Simulation summary

compound	space group	case	functional	result
cubic intermetallic LuNi₄Cd	F4̄3m, No. 216	neutral Ni vacancy (V_{Ni}), supercell of 24 atoms	DFT-HSE06	mean density of states in a window of roughly ±0.4 eV centred on EF 0.494 states/eV per atom
monoclinic Zr₃Nb₂CN₄	Cm, No. 8	neutral Zr vacancy (V_{Zr}) (site 2 of 3), supercell of 30 atoms	DFT-PBEsol	mean density of states in a window of roughly ±0.4 eV centred on EF 0.295 states/eV per atom
monoclinic intermetallic SrCu₁₂	C2/m, No. 12	-	DFT-r2SCAN	mean density of states in a window of roughly ±0.4 eV centred on EF 0.311 states/eV per atom
rhombohedral intermetallic PtPd₃Bi₈	R3̄, No. 148	Ge substitutional on Bi (Ge_{Bi}) (next to 1 Bi and 3 Pd), 1-in-16 replacement	DFT-PBEsol	mean density of states in a window of roughly ±0.4 eV centred on EF 0.469 states/eV per atom
tetragonal intermetallic BaPt₂Al₂	I4/mmm, No. 139	Pd substitutional on Pt (Pd_{Pt}), Pd doping level: 25%	MS-PBEl	mean density of states in a window of roughly ±0.4 eV centred on EF 0.469 states/eV per atom
rhombohedral intermetallic Sc₄PdAu₂Ga	R3̄m, No. 166	-	DFT (LDA)	mean density of states in a window of roughly ±0.4 eV centred on EF 0.781 states/eV per atom
orthorhombic Ag₂NiGaF₈ (silver nickel gallium fluoride)	Cmmm, No. 65	Pd substitutional on Ag (Pd_{Ag}), 1-in-4 replacement	DFT-r2SCAN	mean density of states in a window of roughly ±0.4 eV centred on EF 0.375 states/eV per atom; spin polarisation near the Fermi level 9.63 %; total spin magnetic moment of the cell 1.434 μ_B; maximum site-projected spin moment 1.745 μ_B
rhombohedral intermetallic Ca₂Mg₃Pd	R3̄m, No. 166	Zn substitutional on Mg (Zn_{Mg}), Zn doping level: 8.33%	MS-B86bl	mean density of states in a window of roughly ±0.4 eV centred on EF 0.599 states/eV per atom
trigonal tantalum digermanide	P3₂12, No. 153	Bi substitutional on Ge (Bi_{Ge}), 1-in-18 replacement	BLYP	mean density of states in a window of roughly ±0.4 eV centred on EF 0.329 states/eV per atom
tetragonal ordered Hf₀.₅Zr₀.₅Ir₃	P4/mmm, No. 123	Ti substitutional on Zr (Ti_{Zr}), 1-in-4 replacement	OFR2	mean density of states in a window of roughly ±0.4 eV centred on EF 0.750 states/eV per atom
tetragonal La₂MnIr₃P₄ (lanthanum manganese iridium phosphide)	P4̄m2, No. 115	Mo substitutional on Mn (Mo_{Mn}), 1-in-4 replacement	r²SCAN+rVV10	mean density of states in a window of roughly ±0.4 eV centred on EF 0.406 states/eV per atom; spin polarisation near the Fermi level 2.60 %; total spin magnetic moment of the cell 11.28 μ_B; maximum site-projected spin moment 3.767 μ_B
Pd2NiSn4	R-3m	Sb substituting for Sn (7-fold site), 1 in 16	r²SCAN+SOC	mean density of states in a window of roughly ±0.4 eV centred on EF 0.374 states/eV per atom
hexagonal ordered Hf₀.₅Ti₀.₅As₀.₅P₀.₅	P6₃mc, No. 186	Te substitutional on P (Te_{P}), 1-in-8 replacement	r²SCAN+rVV10	mean density of states in a window of roughly ±0.4 eV centred on EF 0.370 states/eV per atom
monoclinic intermetallic SrY₂Ag₂Al₇	C2/m, No. 12	neutral native Sr interstitial (Srᵢ), supercell of 36 atoms	DFT-PBEsol	mean density of states in a window of roughly ±0.4 eV centred on EF 0.366 states/eV per atom
tetragonal Hf₃Ge₂ (hafnium germanide)	P4/mbm, No. 127	Li substitutional on Hf (Li_{Hf}) (4-fold site), 1-in-18 replacement	BEEF-vdW	mean density of states in a window of roughly ±0.4 eV centred on EF 0.591 states/eV per atom
TaW3S4Se4	Pmm2	neutral Se vacancy (next to 3 W), 24-atom cell	MS0	mean density of states in a window of roughly ±0.4 eV centred on EF 0.334 states/eV per atom
monoclinic Sr₂CaPt₆PdB₂	C2/m, No. 12	Al substitutional on Pt (Al_{Pt}), 1-in-18 replacement	DFT-r2SCAN	mean density of states in a window of roughly ±0.4 eV centred on EF 0.294 states/eV per atom
Cr2GaC MAX phase	P63/mmc	Be substituting for Cr, 1 in 16	DFT-PBEsol	mean density of states in a window of roughly ±0.4 eV centred on EF 0.826 states/eV per atom; spin polarisation near the Fermi level 5.43 %; total spin magnetic moment of the cell 1.991 μ_B; maximum site-projected spin moment 0.391 μ_B
tetragonal intermetallic Mn₃IrPt₁₁Ga	P4mm, No. 99	-	DFT-PBEsol	mean density of states in a window of roughly ±0.4 eV centred on EF 0.765 states/eV per atom; spin polarisation near the Fermi level 33.08 %; maximum site-projected spin moment 3.743 μ_B
tetragonal intermetallic RuCuCo₂Al₄	I4/mmm, No. 139	neutral Cu-on-Ru antisite (Cu_{Ru}), supercell of 32 atoms	DFT-r2SCAN	mean density of states in a window of roughly ±0.4 eV centred on EF 0.364 states/eV per atom
rhombohedral La₂CoSi (lanthanum cobalt silicide)	R3m, No. 160	Ca substitutional on La (Ca_{La}) (site 1 of 2), 1-in-14 replacement	DFT-HSE06	mean density of states in a window of roughly ±0.4 eV centred on EF 0.640 states/eV per atom
trigonal WTiMo₂S₈ (tungsten titanium molybdenum sulfide)	P3m1, No. 156	neutral W-on-Mo antisite (W_{Mo}) (site 2 of 2), supercell of 36 atoms	HSEsol+SOC	mean density of states in a window of roughly ±0.4 eV centred on EF 0.097 states/eV per atom
Heusler DyCu₂In	-	-	DFT-PBEsol	mean density of states in a window of roughly ±0.4 eV centred on EF 1.746 states/eV per atom; spin polarisation near the Fermi level -77.77 %; maximum site-projected spin moment 4.783 μ_B
2H-tantalum disulphide	-	-	rVV10	mean density of states in a window of roughly ±0.4 eV centred on EF 0.654 states/eV per atom
tetragonal intermetallic Ti₄IrRh	P4/mmm, No. 123	neutral Ti vacancy (V_{Ti}) (next to 1 Ir, 4 Rh and 9 Ti), supercell of 24 atoms	vdW-DF-cx	mean density of states in a window of roughly ±0.4 eV centred on EF 0.851 states/eV per atom
tetragonal Ni₂TlSe₂ (nickel thallium selenide)	I4/mmm, No. 139	neutral Se-on-Tl antisite (Se_{Tl}), supercell of 25 atoms	DFT-r2SCAN	mean density of states in a window of roughly ±0.4 eV centred on EF 0.880 states/eV per atom
SrMgPdAg	R3m	-	r²SCAN+rVV10	mean density of states in a window of roughly ±0.4 eV centred on EF 0.360 states/eV per atom
hexagonal Pt₂Si₃ (platinum silicide)	P6₃/mmc, No. 194	Ti substitutional on Si (Ti_{Si}) (4-fold site), 1-in-18 replacement	DFT-HSE06	mean density of states in a window of roughly ±0.4 eV centred on EF 0.225 states/eV per atom
tetragonal intermetallic IrCo₂Ni	I4̄m2, No. 119	neutral Ir vacancy (V_{Ir}), supercell of 32 atoms	r²SCAN+rVV10	mean density of states in a window of roughly ±0.4 eV centred on EF 0.831 states/eV per atom; spin polarisation near the Fermi level -51.84 %; total spin magnetic moment of the cell 43.89 μ_B; maximum site-projected spin moment 2.139 μ_B
tetragonal intermetallic MnPd₆Bi	P4/mmm, No. 123	neutral Bi vacancy (V_{Bi}), supercell of 32 atoms	DFT-HSE06	mean density of states in a window of roughly ±0.4 eV centred on EF 0.463 states/eV per atom; spin polarisation near the Fermi level -29.23 %; total spin magnetic moment of the cell 21.3 μ_B; maximum site-projected spin moment 4.514 μ_B
monoclinic Ta₂W₂MoS₁₀ (tantalum tungsten molybdenum sulfide)	Cm, No. 8	-	optB88-vdW	mean density of states in a window of roughly ±0.4 eV centred on EF 0.238 states/eV per atom
Sc4Ga3Ge	Pmm2	-	SOGGA11	mean density of states in a window of roughly ±0.4 eV centred on EF 0.707 states/eV per atom